According to DD-RSH-CAM, the H interstitial in diarsenic triselenide (C2/m, #12) has a shortest H–Se separation, defect charge +1 of 1.46 Å and a shortest H–Se separation, defect charge -1 of 1.48 Å.